MnFe3 (Pm-3m, cubic); hybrid DFT (HSE06); density of states within about 0.2 eV of the Fermi level 0.645 states/eV per atom; spin polarisation near the Fermi level -66.62 %; largest spin moment on one atom 3.911 μB
Rb2Au2SeTe (Amm2, orthorhombic); r²SCANh+SOC; computed band gap 2.5 eV
CaIn2Sb (C2/m); DFT (r2SCAN); volume 27 Å³ per atom
ZnGdPtGe2 (I-4m2, tetragonal); DFT (r2SCAN); formation energy -0.7 eV per atom